{"compound": "amorphous In-Ga-Zn oxide (In:Ga:Zn = 5:1:3)", "system": "O atom (neighbours Ga at 1.97 Å (which has 6 O), In at 2.10 Å (6 O), In at 2.11 Å (6 O), In at 2.40 Å (5 O)), defect-free, quenched sample 4", "method": "r2SCAN ΔSCF", "remark": "not checked against measurements; a learned potential made the glass", "ΔE_B(O 1s) with respect to the pristine-film O average [eV]": -0.21}
{"compound": "a Si dangling bond (backed by two Ge and one Si) near the interface of HfO2/SiO2 on Si0.75Ge0.25(001) strained to Si", "system": "0.6 Å into the Si0.75Ge0.25 from interface 4, the lower (001) face of Si0.75Ge0.25 against SiO2, total charge +1, reaction: Si-H + H on an anion → bare Si + H2", "method": "HISS", "remark": "one path at one site in one model; an end point may not be fully relaxed; the same calculation in HSE06 missed its lab check", "energy barrier from the initial state to the transition state [eV]": 0.57}
{"compound": "CF3CO(a) → CF3(a) + CO(a) on the rhodium (111) surface", "method": "RPBE//rev-vdW-DF2", "remark": "not checked against measurements", "Δ_rE for separately adsorbed species [eV]": -0.99}
{"compound": "the reaction AlClI3* → AlI3* + Cl* on Al/Rh-terminated RhAl(110)", "method": "optB88-vdW//rev-vdW-DF2", "remark": "this method puts whole depositions too far uphill", "Δ_rE for separately adsorbed species [eV]": -0.34}
{"compound": "Si2ON2", "space_group": "Cmc21", "system": "Fe on Si's site", "method": "HSE06", "remark": "this method missed its lab check on levels", "0–0 transition energy for hole capture starting from charge state -2 [eV]": 4.65, "structural relaxation energy after a defect of charge -2 captures a hole [eV]": 0.81, "average phonon energy ⟨ħω⟩ for hole trapping at a defect of charge -2 [meV]": 105, "lower bound on the Huang–Rhys factor S for hole capture in charge state -2": 7.7, "classical barrier for nonradiative hole capture in charge state -2 [eV]": 4.56, "free-to-bound emission peak (radiative hole capture, initial q = -2) [eV]": 3.84}
{"compound": "an adlayer of acac on Al/Ir-terminated IrAl(110)", "system": "1.79 nm² cell, acac: acetylacetonate", "method": "r2SCAN+rVV10//rev-vdW-DF2", "remark": "not checked against measurements", "average formation energy per adsorbate at a coverage of 3.9 nm⁻², relative to gas-phase CH4, H2O and H2 [eV]": 5.18, "average formation energy per adsorbate at a coverage of 4.5 nm⁻², relative to gas-phase CH4, H2O and H2 [eV]": 5.36}
{"compound": "low-density amorphous SiO2", "system": "one He atom, at one cell's lowest site, centred 3.09 Å from the nearest atom of the undisturbed glass, closest contact He to O 3.10 Å, at rest", "method": "r2SCAN+rVV10", "remark": "the glass is a bond-switching model", "Bader charge on He [e]": -0.01, "maximum displacement d_max of any glass atom [angstrom]": 0.02, "energy cost of deforming the glass [eV]": 0.00}
{"compound": "O-vacancy center near the interface of a nitrided SiO2 gate dielectric on polar-oriented 4H-SiC", "system": "4.6 Å into the amorphous SiO2 from interface 1, the Si face, (0001), of 4H-SiC against nitrided SiO2, at a site bonded to 2 Si, Fermi level at the VBM of 4H-SiC, against O2 molecules", "method": "HISS", "remark": "one site in one model; not checked against measurements", "ΔE_f, charge state +2 [eV]": 5.93, "ΔE_f, charge state +1 [eV]": 6.68, "ΔE_f, charge state 0 [eV]": 6.56, "ΔE_f, charge state -1 [eV]": 11.17}